{"formula": "quartz (silicon(IV) oxide)", "sg": "P3221", "case": "Ga_Si–N_O pair, charge +1, spin 1/2, about C1 symmetry, nucleus: O with 1 Si at 1.60 Å and 1 Ga at 1.77 Å, 2.67 Å from the atom with the most spin", "xc": "r2SCAN on HSE06 geometries", "remark": "in a test radical the isotropic part was over 25% off the all-electron value", "a_iso(¹⁷O) [MHz]": -8.01, "oxygen-17 anisotropic hyperfine constant b, defined by A∥ = a + 2b [MHz]": -2.13}
{"formula": "monoclinic HfO2", "sg": "P21/c", "case": "Al on Hf's site next to a vacancy of O, charge +2, spin 1/2, on the O site with 3 Hf at a mean 2.08 Å, about C1 symmetry, nucleus: O with 3 Hf at 2.02 to 2.21 Å, 2.56 Å from the atom with the most spin", "xc": "DD-PBE0 on HSE06 geometries", "a_iso(¹⁷O) [MHz]": -14.9, "oxygen-17 anisotropic hyperfine constant b, defined by A∥ = a + 2b [MHz]": -9.75, "e²qQ/h for ¹⁷O [MHz]": -1.21, "net spin within the atom's Voronoi cell [electrons]": 0.054}